Simulation summary

orthorhombic (Pca2_1) Hf0.5Zr0.5O2(001) ferroelectric capacitor with O-terminated RuO2(100) electrodes at zero bias, 8 cation planes thick, ordered alloy, rutile RuO2 strained to fit the film, abrupt single-domain model, polarization counted from cubic fluorite, with 1/2 O added and 1/2 H added for each outermost cation at its top interface, polarized toward the top interface, planes counted from the interface that the polarization points away from
functional: r2SCAN+rVV10
remark: not checked against measurements
DOS(E_F) of cation plane 1: 0.049 per eV per cation
DOS(E_F) of cation plane 2: 0.0032 per eV per cation
DOS(E_F) of cation plane 3: 0.00046 per eV per cation
DOS(E_F) of cation plane 4: 3.7e-05 per eV per cation
DOS(E_F) of cation plane 5: 2.9e-05 per eV per cation
DOS(E_F) of cation plane 6: 0.00021 per eV per cation